DFT results

tetragonal In2 Rh1 in I4/mcm, neutral interstitial B (B_{i}), 24-atom cell by r2SCAN+SOC => electronic density of states near the Fermi level (within about 0.4 eV) 0.441 states/eV per atom
WPt5 in R32, neutral Pt vacancy (next to 10 Pt and 2 W), 24-atom cell, W-rich by PBEsol => defect formation enthalpy ΔHf 1.14 eV
monoclinic Ag1 Mn1 O2(100) surface in C2/m, 10.7 Å film by r2SCAN (remark: not the ground state) => maximum local spin moment 3.472 Bohr magnetons
pyrochlore Y2Mo2O7, Bi replacing Mo (Bi_{Mo}), 1 in 8 by HISS => total spin magnetic moment of the cell 13 Bohr magnetons, maximum local spin moment 1.414 Bohr magnetons